Simulation summary

| crystal | space group | case | theory | result |
|---|---|---|---|---|
| La$_4$Pt$_3$O$_8$ | I4/mmm | - | MACE-MPA-0 (machine-learned potential) | wavenumber of the lowest-lying optical phonon at the Brillouin zone centre (negative if imaginary) -168.2 cm-1 |
| Ga$_2$Al$_2$As$_3$P | R3m | - | r2SCAN | wavenumber of the lowest-lying optical phonon at the Brillouin zone centre (negative if imaginary) 58.35 cm-1; mean κ$_{lat}$ (T = 300 K) 36.77 W m⁻¹ K⁻¹; lattice thermal conductivity perpendicular to the c axis at room temperature 42.41 W m⁻¹ K⁻¹; mean κ$_{lat}$ of the monoisotopic crystal at room temperature 37.44 W m⁻¹ K⁻¹ |
| TaWMo2P4 | Fmm2 | - | PET-OMat-S (machine-learned potential) | wavenumber of the lowest-lying optical phonon at the Brillouin zone centre (negative if imaginary) 113.6 cm-1 |
| Al2BP2As | I-4m2 | +1% uniaxial strain along [100] | PBEsol | wavenumber of the lowest-lying optical phonon at the Brillouin zone centre (negative if imaginary) 92.59 cm-1; mean κ$_{lat}$ (T = 300 K) 24.52 W m⁻¹ K⁻¹; lattice thermal conductivity perpendicular to the c axis at room temperature 28.98 W m⁻¹ K⁻¹; mean κ$_{lat}$ of the monoisotopic crystal at room temperature 24.65 W m⁻¹ K⁻¹ |
| BeCuGaS3 | Cm | on the lattice of BeCuGaSe3 | r2SCAN | wavenumber of the lowest-lying optical phonon at the Brillouin zone centre (negative if imaginary) 37.13 cm-1 |
| MnZnP$_2$O$_7$ | C2 | - | SevenNet-l3i5 (machine-learned potential) | wavenumber of the lowest-lying optical phonon at the Brillouin zone centre (negative if imaginary) 91.16 cm-1 |
| Zn$_2$Cd$_3$SSe$_4$ | Imm2 | biaxially strained by +1.5% in the (001) plane | PBEsol | wavenumber of the lowest-lying optical phonon at the Brillouin zone centre (negative if imaginary) 38.89 cm-1 |
| Zn$_5$SSe$_3$Te | Imm2 | - | r2SCAN | wavenumber of the lowest-lying optical phonon at the Brillouin zone centre (negative if imaginary) 48.89 cm-1; mean κ$_{lat}$ (T = 300 K) 10.90 W m⁻¹ K⁻¹; mean κ$_{lat}$ of the monoisotopic crystal at room temperature 11.30 W m⁻¹ K⁻¹ |
| CdZn$_3$S$_2$Te$_2$ | R3m | - | r2SCAN | wavenumber of the lowest-lying optical phonon at the Brillouin zone centre (negative if imaginary) 26.82 cm-1; lattice thermal conductivity perpendicular to the c axis at room temperature 3.322 W m⁻¹ K⁻¹; mean κ$_{lat}$ of the monoisotopic crystal at room temperature 2.975 W m⁻¹ K⁻¹ |
| Zr$_2$NbIr$_2$ | Immm | - | r2SCAN | wavenumber of the lowest-lying optical phonon at the Brillouin zone centre (negative if imaginary) 58.05 cm-1 |
| AgCu$_2$AsTe$_4$ | I$\bar{4}$2m | biaxially strained by +0.8% in the (001) plane | PBEsol | wavenumber of the lowest-lying optical phonon at the Brillouin zone centre (negative if imaginary) 36.38 cm-1 |
| Nb$_7$Au | P4/mmm | - | rev-vdW-DF2 | wavenumber of the lowest-lying optical phonon at the Brillouin zone centre (negative if imaginary) 94.20 cm-1 |